Within HSE06 + SOC, ZnSe0.625Te0.375/InP on InP(110) is found to have a hole barrier from the first layer into the second layer of 0.0434 eV, a calculated Eg(first layer) of 1.74 eV and a calculated Eg(second layer) of 1.38 eV.